First-principles data

compound	symmetry	system	theory	remark	result
Hf₅Ge₃	P6₃/mcm	Al dopant on a Ge site, Al doping level: 16.7%	DFT-PBE	-	density of states within about 0.4 eV of the Fermi level 0.523 states/eV per atom
In₂NP	P3m1	-	DFT-PBEsol	-	density of states within about 0.4 eV of the Fermi level 0.118 states/eV per atom
NbTi₄N₅	Immm	O dopant on a N site (site 3 of 3), O doping level: 10%	DFT-PBE	-	density of states within about 0.4 eV of the Fermi level 0.438 states/eV per atom
TiTa3C4	Pmmm	-	AM05	-	density of states within about 0.4 eV of the Fermi level 0.309 states/eV per atom
HfZrTiN3	P3m1	neutral N vacancy (next to 3 Hf and 3 Ti), 24-atom cell	DFT-PBEsol	-	density of states within about 0.4 eV of the Fermi level 0.383 states/eV per atom
Ti5CN4	C2/m	-	DFT-PBEsol	-	density of states within about 0.4 eV of the Fermi level 0.352 states/eV per atom
MoSi2-type ZnTi₂	I4/mmm	Cu dopant on a Zn site, 1 of 9 replaced	LAK	-	density of states within about 0.4 eV of the Fermi level 0.713 states/eV per atom
Rb4VS4	P-43m	-	DFT-PBE	doubtful	density of states within about 0.4 eV of the Fermi level 0.326 states/eV per atom; spin polarisation near the Fermi level 98.68 %